DFT results

r2SCAN on r2SCAN+rVV10 geometries gives a vacuum-separated Hf₀.₅Zr₀.₅O₂ (101) slab containing 8 cation planes and constructed from the nonpolar orthorhombic structure (space group Pbcn) (indexed on a 4.9 × 5.7 × 5.2 Å cell, Hf and Zr in alternate planes, with 3 H2O taken up on each face per 41 Å² cell) (remark: not checked against measurements) an E_form from bulk monoclinic P21/c and free molecular H₂O at 0 K of 71.5 meV per cation and an E(parent bulk) − E(monoclinic P21/c bulk) of 107.4 meV per cation.